Calculated properties

The ligand transfer F* + BCl3 → Cl* + BFCl2, which hands Cl to a top Si atom (originally bonded to 3 O and 1 F) on α-cristobalite SiO2(101) with an F coverage of 4.9 nm⁻² (lateral cell area of 1.63 nm²) was studied in RPBE//r²SCAN+rVV10 (remark: not checked against measurements), where its adsorption energy before reaction (negative if bound) equals 0.23 eV, its reaction energy at infinite separation of both reactants and products equals -0.02 eV, its energy change from the separated reactants to the products as adsorbed, desorption not included equals 0.17 eV and its desorption energy of the gaseous reaction product equals -0.19 eV.
Within r²SCAN+rVV10, the 180° domain wall on (010) in polar orthorhombic (Pca21) ZrO2 (with the tetragonal pattern reversed and the polar layers in register, which is locally Pbca, strained across the polar axis by +3% along a and 0% along b) is found to have a d_mean(Zr) inside a domain of 2.177 angstrom, a mean Zr bond length at the domain wall of 2.173 angstrom and an avg. Zr bond length, DW migration TS of 2.164 angstrom.
Within CCSD(T)//ωB97X-D3(BJ), the gas-phase dissociative electron attachment e⁻ + SiHBr → SiH⁻ + Br (remark: not checked against measurements) is found to have a thermochemical onset at 0 K of 2.45 eV.
Within vdW-DF2, SiHMe3 adsorbed on W(110), with half a layer of O in threefold hollows (2×1) (coverage 0.88 × 10¹⁴ cm⁻², molecular state) is found to have a shortest H_ads–W_surf bond distance of 2.07 angstrom.
Sn on As's site in zinc-blende GaAs (F-43m) (charge -1, no free-carrier scattering, 1e20 defects/cm³) was studied in r²SCAN + T-matrix and Boltzmann transport (remark: this method missed its lab check on dopants that give free carriers; the defect's scattering is probably a little low), where its thermal conductivity (lattice part, 200 K) equals 45.8 W m⁻¹ K⁻¹, its thermal conductivity (lattice part, 400 K) equals 23.8 W m⁻¹ K⁻¹ and its thermal conductivity (lattice part, 600 K) equals 15.9 W m⁻¹ K⁻¹.
Within LAK on r²SCAN geometries, an O atom (bonded to 2 In, 1 Ga and 1 Zn; to 1 In, 1 Ga and 1 Zn without the defect; 3.99 Å from the defect) at an O vacancy holding one H (charge -1; as H on metal; the missing O was bonded to 1 In, 2 Ga and 1 Zn; nearest metals Ga at 2.0 Å, Zn at 2.0 Å, Ga at 2.2 Å, In at 2.4 Å and Zn at 3.3 Å) in am-InGaZnO4 (remark: such values missed their lab check; a learned potential made the glass; it may ionize in a larger cell; metals trap two of the electrons, and in HSE06 such forms are almost never as stable as charge +1) is found to have a ¹⁷O C_Q of 2.84 MHz.
β-Ga2O3:W (C2/m, [W] = 6.3×10²⁰ cm⁻³, on 1.67% of Ga sites) (neutral dopants periodically arranged on C_s sites with 6-fold oxygen coordination, undoped lattice constants from r2SCAN, SOC omitted) was studied in TASK on r²SCAN geometries (remark: not checked against measurements), where its change in VBM energy due to doping, with the host atom cores as reference equals -0.011 eV, its valence-band-edge spectral weight after doping equals 99 %, its W share of the VB edge equals 0.0 %, its valence band edge spin splitting (minority minus majority) equals 0.007 eV, its CBM shift upon doping, with host-core alignment equals 0.050 eV and its Bloch spectral weight of the CB edge equals 93 %.
Ce-alloyed polar Pca2₁ HfO2 with Ce on 12.5% of cation sites (fully relaxed at zero stress, one Hf28Ce4O64 special quasirandom structure, uniform switching path that exchanges the polar and spacer layers) was studied in PBEsol (remark: not checked against measurements; another path to the same state is lower), where its ΔE_sw (switching barrier) equals 78.8 meV per formula unit.
Tetrakis(tert-butoxo)hafnium adsorbed on clean (0001) surface of ruthenium (A = 1.57 nm², P = 10 Pa) was studied in transition-state theory on r²SCAN+rVV10, where its log10 θ_eq of the intact molecule at 250 °C, neglecting reactions equals 0.0.
Within r²SCAN+rVV10, the band of the bend of SiH bonded to three Si (2 modes per cell) at the reacting site after the step SiH3Cl(g) → SiH2Cl* + H* (at the two atoms of one dimer (bare Si and bare Si)) on clean Si(001)-2×1 (2.4 nm² cell) (remark: not checked against measurements; this method's intensities are noisy on Si and Ge, and weak ones by twofold or more; the product may have lower forms) is found to have an IR intensity per cell with the field normal to the surface of 0.0 km/mol.
Within rev-vdW-DF2, the reaction Al(CH3CH(CH2)CH3)(N(CH3)2)* → Al(CH3CH(CH2)CH3)* + N(CH3)2* on Al-terminated γ-TiAl(110) (remark: this method missed its lab check) is found to have a barrier height from the adsorbed reactant to the transition state of 0.75 eV.
Within HSE06 on r²SCAN geometries, a Zn atom (bonded to 4 O at 1.90 to 2.07 Å) in amorphous multicomponent oxide with In, Ga and Zn cations in a mole ratio of 1:3:6 (undefected host, quenched structure no. 3) (remark: such values missed their lab check; a learned potential made the glass) is found to have a ⁶⁷Zn quadrupole coupling constant (C_Q) of 22.5 MHz.
the CN* adlayer on Sc–Si-terminated ScSi(010) (axis lengths c < a < b) (simulation cell of 1.16 nm² in the surface plane) was studied in r²SCAN+rVV10//rev-vdW-DF2 (remark: not checked against measurements; the surface itself rearranges; may be far too high, as forms that rebuild the surface were set aside), where its adsorbate formation energy, averaged over all adsorbates at 8.6/nm², with respect to CH4(g), NH3(g) and H2(g) equals 2.39 eV, its adsorbate formation energy, averaged over all adsorbates at 9.5/nm², with respect to CH4(g), NH3(g) and H2(g) equals 2.52 eV and its adsorbate formation energy, averaged over all adsorbates at 10.3/nm², with respect to CH4(g), NH3(g) and H2(g) equals 2.77 eV.
the reaction Ru(Me-amd)2(CO)2* + H* → Ru(Me-amd)(CO)2* + HMe-amd* on Ru/Si-terminated CsCl-type RuSi(110) (HMe-amd: N,N'-dimethylacetamidine, Me-amd: N,N'-dimethylacetamidinate) was studied in rev-vdW-DF2 (remark: this method puts whole depositions too far uphill), where its reaction energy E_rxn, non-interacting separate adsorbates equals -2.64 eV.
a polar o-phase (Pca21) HfO2 (010) film with 6 layers of metal ions and vacuum on both sides (polar along c, each face carrying 1 × 2 Cl in place of 1 O per 26 Å²) was studied in LDA on r²SCAN+rVV10 geometries (remark: not checked against measurements), where its surface energy (mean of both faces, relative to the crystal and free HCl and H2O at 0 K) equals 1.1 J/m², its formation energy relative to bulk monoclinic P21/c and gas-phase HCl and H2O at 0 K equals 343.7 meV per cation, its ΔE_bulk of the parent phase relative to the m-phase (P21/c) equals 48.6 meV per cation, its ΔE per O → 2 Cl exchange vs. the bare slab (HCl in, H2O out, negative if favorable) equals -1.730 eV and its absolute electrostatic potential energy difference between the vacuum regions on either side of the slab equals 0.00 eV.
Within HSE06, lithium on the magnesium site in sellaite (magnesium difluoride) (remark: not checked against measurements) is found to have a zero-phonon line energy E_ZPL for capture of an electron by the defect with charge 0 of 8.55 eV, an E_rel (e⁻ capture at q = 0) of 1.73 eV, a mean phonon energy E_ph for capture of an electron by the 0 charge state of 54 meV, a lower bound to the Huang-Rhys S factor for electron capture at a centre in charge state 0 of 32.1, a classical electron capture barrier ΔE_b (initial charge 0) of 6.74 eV and a vertical emission energy for radiative electron capture by the 0 state of 6.82 eV.
the gas-phase dissociative ionization e⁻ + iPrNH2 → NHiPr⁺ (rearranged) + H + 2 e⁻ (parent molecule: isopropylamine) was studied in ωB97M-V//ωB97X-D3(BJ), where its thermochemical onset at 0 K equals 9.00 eV.
Within r2SCAN, Al-substituted polar orthorhombic Hf0.75Zr0.25O2 with Al on 12.5% of cation sites and 3.12% of the O sites vacant to compensate it (cell and ions relaxed to zero stress, single Hf21Zr7Al4O62 SQS cell, single-domain state, 1 along the long axis, 3 along P measured from the fluorite phase) (remark: not checked against measurements; uncertain, as one strain is very soft) is found to have a piezoelectric strain coefficient d33 of -7.8 pm/V, a piezoelectric strain coefficient d31 of -10.2 pm/V, a piezoelectric strain coefficient d32 of 2.0 pm/V, a piezoelectric strain coefficient d15 of -2.1 pm/V and a piezoelectric strain coefficient d24 of 4.8 pm/V.
Within HSE06, GaN (wurtzite), Zn content 16.7% and Ge content 16.7% of cation sites (no applied stress, one SQS realization with cell contents Ga32Zn8Ge8N48) (remark: not checked against measurements) is found to have a static dielectric constant in the c-plane, strain-clamped of 9.77 and a κ_33 (static, fixed strain) of 10.73.
Within r²SCAN+rVV10, a polar o-phase (Pca21) Hf0.5Zr0.5O2 (110) film with 8 layers of metal ions and vacuum on both sides ([001] polar axis, layer-by-layer Hf/Zr ordering, peroxide-type O adsorption on both faces (3 added O per face per 37 Å²)) (remark: not checked against measurements; rough) is found to have an E(triplet) − E(singlet) of 3.1 eV.
Within PBE0-D3(BJ)//ωB97X-D3(BJ), the gas-phase dissociative electron attachment e⁻ + Se(OMe)2 → Se(OMe)⁻ + OCH3 (remark: not checked against measurements) is found to have a thermochemical onset at 0 K of 0.51 eV.
Within PBE0-D3(BJ)/SMD//B3LYP-D4, the aqueous cleavage of the Al-O bond of [AlF2(H2O)3-OH2]⁺ by water (pure water, 3 explicit water molecules added, exchange of coordinated water with solvent) (remark: this method missed its lab check; ωB97M-V's barriers on metals are below measured ones) is found to have an effective activation Gibbs energy at 25 °C (maximum rise above the lowest preceding minimum, reactants included) of 30.3 kJ mol⁻¹ and a log10 of the Eyring rate constant per bond (s⁻¹) in pure water at 25 °C of 7.5.
Within r²SCAN ΔSCF on r²SCAN+rVV10 geometries, a C atom (in C5H7O2; bonded to 3 H and C; one of 2 alike) of reacted acetylacetone (enol) (split into C5H7O2 (on Ga) and H (on O)) on pristine β-Ga2O3(010) (adsorbed at a surface density of 0.73 × 10¹⁴ per cm²) (remark: not checked against measurements; the surface is metastable, as it has a lower form; other products may be lower) is found to have a C 1s BE shift from Hacac vapor (reference atom: C bonded to 3 H and C, heavy-neighbor distance 1.50 Å) of 0.20 eV, an initial-state part of the C 1s shift (relative to C bonded to 3 H and C in gaseous Hacac, 1.50 Å from its heavy neighbour) of 1.31 eV and a final-state (screening) part of the C 1s shift (relative to C bonded to 3 H and C in gaseous Hacac, 1.50 Å from its heavy neighbour) of -1.11 eV.
NiCp2 adsorbed on a free monolayer of MoS2 (coverage 0.72 per nm², intact) was studied in rev-vdW-DF2//r²SCAN+rVV10 (remark: not checked against measurements), where its E_slab+ads − E_slab − E_ads,free equals -0.55 eV.
NH2OH-induced W-O bond rupture in the WO2(OH)-OWO2OH cluster model of WO3 in aqueous media with the reagent's O as the donor atom (3 extra explicit H2O, [etchant] = 1 M, incoming ligand coordinates to the metal first) was studied in LC-ωPBE-D3(BJ)/SMD//B3LYP-D4 (remark: this method missed its lab check; includes the metal's uptake of water; the metal may hold too few waters; forms with a further bridge, which can be much lower, were left out), where its Gibbs free energy of the reactant complex relative to the separated reactants at 25 °C equals -44.5 kJ mol⁻¹, its relative Gibbs energy of TS1 (W-O bond forming and H transfer, 25 °C, separated reactants taken as zero) equals -27.9 kJ mol⁻¹, its free energy of intermediate 1 (bond not yet cleaved, new ligand other than water bound to the metal) at 25 °C with respect to the separated reactants equals -60.6 kJ mol⁻¹, its G(TS2) − G(separated reactants) for H transfer at 25 °C equals -16.3 kJ mol⁻¹, its Gibbs free energy of the second intermediate (bond intact, new non-water ligand on the metal) relative to the separated reactants at 25 °C equals -34.7 kJ mol⁻¹ and its relative free energy of the product complex (PC) at 25 °C, with the sum of the isolated reactants set to zero equals 7.0 kJ mol⁻¹.
Within PBE0-D3(BJ)//ωB97X-D3(BJ), gaseous Cu(NMe2) (name: (dimethylamido)copper) (remark: not checked against measurements) is found to have an IE_v of 6.92 eV, an E(neutral) − E(anion) with both at the neutral equilibrium geometry of 0.79 eV, an adiabatic EA of 0.88 eV and an E(neutral) − E(anion) at the anion's equilibrium geometry of 0.98 eV.
CuAuSn (I4/mmm) was studied in RPBE (remark: not checked against measurements), where its ρλ along the a axis at constant λ equals 9.89 ×10⁻¹⁶ Ω m², its product of bulk resistivity and electron mean free path for current along c, with constant mean free path equals 14.2 ×10⁻¹⁶ Ω m² and its product of bulk resistivity and electron mean free path, averaged over current directions, with constant mean free path equals 11.0 ×10⁻¹⁶ Ω m².
a cubic MgO (110) slab model (rock salt, Fm-3m, 10 cation layers, no substrate) (in-plane cell optimized, areas taken as A_0 (as cut), no surface passivation) was studied in r²SCAN+rVV10 (remark: the same calculation in HSE06 missed its lab check; the k-mesh can miss a band edge), where its ionization energy from the bulk VBM averaged over both surfaces equals 5.79 eV.
Within r²SCAN with semicore states, an O atom (bonded to 1 In, 1 Ga and 1 Zn at 1.85 to 2.08 Å) (the higher in coupling of 2 such) in amorphous multicomponent oxide with In, Ga and Zn cations in a mole ratio of 1:3:2 (undefected host, quenched structure no. 4) (remark: such values missed their lab check; a learned potential made the glass) is found to have a ¹⁷O C_Q of 5.14 MHz.
V on In's site in zinc-blende InP (F-43m) (neutral, 2 unpaired electrons, 1e20 defects/cm³) was studied in HSE06 (partly with r²SCAN force constants) + T-matrix and Boltzmann transport (remark: the same calculation in r2SCAN missed its lab check; leaves out scattering by the defect's spin or reorientation), where its mean defect scattering rate of 0.5 THz phonons equals 0.028 ns⁻¹, its mean defect scattering rate of 1 THz phonons equals 0.62 ns⁻¹, its mean defect scattering rate of 1.5 THz phonons equals 4.3 ns⁻¹, its mean defect scattering rate of 2 THz phonons equals 19 ns⁻¹ and its mean defect scattering rate of 3 THz phonons equals 76 ns⁻¹.
Within r²SCAN on r²SCAN+rVV10 geometries, an O atom (bonded to 2 H, and to Ru of the surface) of intact adsorbed H2O on clean (110)-oriented RuAl surface (adsorbed at a surface density of 1.00 × 10¹⁴ per cm²) is found to have an atoms-in-molecules (AIM) charge on O in the ground state of -1.24 e, a net Bader charge of the core-ionized oxygen atom, core-hole charge included of -0.99 e and an increase in the adsorbate's Bader electron population with the core hole (an overestimate of the charge transfer) of 0.55.
The reaction [C2H3O2]* + HfCl4 → Cl* + [C2H3O2]HfCl3* at a full inhibitor layer of acetic acid (bound by AcOH → C2H3O2* + ½ H2; 5.6 per nm²) on bare TiN(100) (1.78 nm² cell) was studied in optB88-vdW//r²SCAN+rVV10 (remark: not checked against measurements; in the adsorbed product the ligand only bridges to the surface; other bonds change too), where its final-state energy with products adsorbed, relative to reactants at infinite separation equals -0.89 eV.